DFT results

Crystal & Case & Functional & Remark & Thermochemical threshold E$_{th}$(0 K) [eV] \\
\hline
gas-phase EI fragmentation pathway CCl$_3$O + e⁻ → CCl$_3$ + O⁺ + 2e⁻ & parent molecule: trichloromethoxy radical & CCSD(T)//ωB97X-D3(BJ) & not checked against measurements & 17.08 \\
reaction Mo(CO)5(OH2)(g) + e⁻ → Mo(CO)5⁻(g) + H2O(g) & - & PBE0-D3(BJ)//ωB97X-D3(BJ) & not checked against measurements & -1.25 \\
the gas-phase dissociative electron attachment e⁻ + SiMe3(OEt) → SiMe2(OEt) + CH3⁻ & - & ωB97M-V//ωB97X-D3(BJ) & not checked against measurements & 4.01 \\
reaction TeO$_2$(OH)(g) + e⁻ → TeO$_2$(g) + OH⁺(g) + 2e⁻ & - & r²SCAN-D4//ωB97X-D3(BJ) & not checked against measurements & 14.60 \\
gas-phase dissociative ionization e⁻ + GaH2(OiPr) → GaH(OiPr) + H⁺ + 2 e⁻ & - & PBE0-D3(BJ)//ωB97X-D3(BJ) & not checked against measurements & 16.85 \\
gas-phase dissociative ionization e⁻ + SiMe3(NMe2) → SiMe3 + NMe2⁺ + 2 e⁻ & - & CCSD(T)//ωB97X-D3(BJ) & not checked against measurements; a ground state's spin is unsure; the ion is taken intact, though it has a lower isomer & 13.07 \\
gas-phase dissociative ionization e⁻ + isoprene → CH3C(CH2)CHCH + H⁺ + 2 e⁻ & parent molecule: 2-methyl-1,3-butadiene & PBE0-D3(BJ)//ωB97X-D3(BJ) & - & 18.20 \\
the gas-phase dissociative electron attachment e⁻ + RuMe → Ru + CH3⁻ & - & CCSD(T)//ωB97X-D3(BJ) & not checked against measurements; an atom's spin-orbit lowering may be too small & 2.18 \\
gas-phase dissociative electron attachment e⁻ + ZnEt(iPr) → Zn(iPr)⁻ + C2H5 & - & r²SCAN-D4//ωB97X-D3(BJ) & not checked against measurements & 1.77 \\
polar dissociation of an isolated NbF$_2$ molecule to NbF⁺ and F⁻ by electron impact & - & ωB97M-V//ωB97X-D3(BJ) & not checked against measurements & 10.45 \\
gas-phase dissociative electron attachment e⁻ + LaCl3(SMe2) → LaCl2(SMe2)⁻ + Cl & - & B2GP-PLYP-D3(BJ)//ωB97X-D3(BJ) & not checked against measurements; a ground state's spin is unsure & 4.80 \\
gas-phase ion-pair formation e⁻ + Ni(iPr-amd) → Ni⁻ + iPr-amd⁺ (rearranged) + e⁻ & iPr-amd: N,N'-diisopropylacetamidinato & B2GP-PLYP-D3(BJ)//ωB97X-D3(BJ) & not checked against measurements & 7.83 \\